Computed values

Within DFT-HSE06, a ScPdAuZn(110) slab [F-43m] (13.5 Å thick) is found to have a vacuum work function of 4.04 eV.
Within DFT-r2SCAN, Ir7Pt [Fm-3m] is found to have a lattice constant a of 7.712 angstrom.
Within DFT (LDA), a neutral B vacancy (3-fold site) in CaB2S4 [Cc] (42-atom cell) is found to have a total spin moment per cell of 1 Bohr magnetons and a largest single-site spin moment (m_max) of 0.409 Bohr magnetons.
Within optB88-vdW, substitutional antimony on the ruthenium site in B2 VRu [Pm-3m] (on 1 of 16 sublattice sites) (remark: doubtful: it includes the strain energy of another functional's geometry) is found to have a substitution energy of 2.06 eV.